Relaxed structures from a DFT study of the reaction C2H5* → C2H4 + H* at a full inhibitor layer of iodoethane (bound by EtI → C2H5* + I*; 2.6 per nm²) on bare Mo(110)

They can include metastable forms and reference structures, such as a clean host or a free molecule. Learned potentials proposed many of the starting structures, and made any amorphous part.

A slab (C6H16I4Mo88), relaxed in r2SCAN+rVV10 with the first 44 atoms held:
114
Lattice="12.9631 0 0 -6.1003 11.8623 0 0 0 25" pbc="T T F"
Mo 6.482 0 6
Mo 9.15 0.539 6
Mo 11.819 1.078 6
Mo 1.525 1.618 6
Mo 4.194 2.157 6
Mo 6.863 2.696 6
Mo 9.532 3.235 6
Mo -0.762 3.774 6
Mo 1.906 4.314 6
Mo 4.575 4.853 6
Mo 7.244 5.392 6
Mo -3.05 5.931 6
Mo -0.381 6.47 6
Mo 2.288 7.01 6
Mo 4.957 7.549 6
Mo 7.625 8.088 6
Mo -2.669 8.627 6
Mo 0 9.166 6
Mo 2.669 9.706 6
Mo 5.338 10.245 6
Mo -4.957 10.784 6
Mo -2.288 11.323 6
Mo 0 0 8.223
Mo 2.669 0.539 8.223
Mo 5.338 1.078 8.223
Mo 8.007 1.618 8.223
Mo 10.676 2.157 8.223
Mo 0.381 2.696 8.223
Mo 3.05 3.235 8.223
Mo 5.719 3.774 8.223
Mo 8.388 4.314 8.223
Mo -1.906 4.853 8.223
Mo 0.763 5.392 8.223
Mo 3.431 5.931 8.223
Mo 6.1 6.47 8.223
Mo 8.769 7.01 8.223
Mo -1.525 7.549 8.223
Mo 1.144 8.088 8.223
Mo 3.813 8.627 8.223
Mo 6.482 9.166 8.223
Mo -3.813 9.706 8.223
Mo -1.144 10.245 8.223
Mo 1.525 10.784 8.223
Mo 4.194 11.323 8.223
Mo 9.158 0.518 10.444
Mo 11.808 1.1 10.433
Mo 4.197 2.167 10.429
Mo 4.58 4.849 10.446
Mo -2.666 8.625 10.426
Mo 6.482 0 10.454
Mo 1.526 1.617 10.479
Mo 6.858 2.695 10.457
Mo 9.517 3.229 10.451
Mo -0.752 3.786 10.48
Mo 1.91 4.312 10.473
Mo 7.246 5.391 10.479
Mo -3.043 5.926 10.459
Mo -0.381 6.468 10.459
Mo 2.282 7.006 10.463
Mo 4.965 7.55 10.472
Mo 7.623 8.085 10.455
Mo -0.02 9.17 10.46
Mo 2.679 9.698 10.453
Mo 5.333 10.259 10.46
Mo -4.962 10.79 10.451
Mo -2.286 11.326 10.458
Mo 1.151 8.05 12.543
Mo 2.715 0.572 12.588
Mo 5.319 1.024 12.601
Mo 8.018 1.656 12.592
Mo 10.694 2.154 12.585
Mo 0.329 2.649 12.611
Mo 3.088 3.273 12.637
Mo 5.732 3.727 12.605
Mo -1.964 4.836 12.577
Mo 3.417 5.969 12.572
Mo 8.718 7.061 12.593
Mo 6.472 9.138 12.614
Mo -3.784 9.741 12.579
Mo -1.157 10.194 12.594
Mo 1.504 10.852 12.645
Mo 4.228 11.352 12.588
Mo 6.862 11.812 12.649
Mo 8.387 4.289 12.69
Mo 0.763 5.378 12.693
Mo 6.097 6.492 12.685
Mo -1.563 7.518 12.702
Mo 3.812 8.674 12.675
H 3.113 10.281 13.701
C 7.43 3.159 14.409
C -1.1 5.986 14.417
C 7.104 7.581 14.395
H -1.565 8.227 14.595
H 7.598 2.078 14.654
H 6.361 3.322 14.711
H -0.084 5.689 14.745
H 5.601 5.92 14.652
H 8.188 7.438 14.667
H 6.903 8.642 14.685
H 8.808 4.878 14.769
H -1.737 5.129 14.75
I 2.58 7.437 14.949
I -4.47 11.228 14.937
I 1.57 3.424 15.019
I -0.146 11.342 14.977
C 6.216 6.679 15.237
C -1.472 7.247 15.188
C 8.369 3.977 15.292
H 9.22 3.379 15.615
H -2.435 7.156 15.691
H 5.469 7.254 15.781
H 6.786 6.062 15.929
H -0.697 7.517 15.908
H 7.867 4.397 16.166
